{"compound": "interface-adjacent In vacancy in the Al2O3/In0.5Ga0.5As(001) heterostructure with a cation-terminated In0.5Ga0.5As surface", "system": "9.3 Å into the In0.5Ga0.5As from interface 2, the lower cation-terminated (001) face of In0.5Ga0.5As against Al2O3, at a site bonded to 4 As", "method": "HSE06", "remark": "one site in one model; one charge is only metastable; this method missed its lab check", "vertical level above valence band of In0.5Ga0.5As (charge -2 to -3) [eV]": 0.93, "relaxation energy after the vertical transition (charge -2 to -3) [eV]": 0.29, "vertical level above valence band of In0.5Ga0.5As (charge -3 to -2) [eV]": 0.46, "relaxation energy after the vertical transition (charge -3 to -2) [eV]": 0.18, "mass-weighted displacement ΔQ between the charge states (-2/-3) [amu^½ Å]": 4.1}
{"compound": "In_P near the pseudomorphic In0.5Ga0.5As/InP(001) heterointerface", "system": "depth 8.1 Å in InP from interface 1, 4 In nearest neighbours", "method": "HSE06", "remark": "one site in one model; this method missed its lab check", "vertical level above valence band of In0.5Ga0.5As (charge +1 to 0) [eV]": 0.41, "relaxation energy after the vertical transition (charge +1 to 0) [eV]": 0.26, "vertical level above valence band of In0.5Ga0.5As (charge 0 to +1) [eV]": -0.08, "relaxation energy after the vertical transition (charge 0 to +1) [eV]": 0.23, "mass-weighted displacement ΔQ between the charge states (+1/0) [amu^½ Å]": 3.2}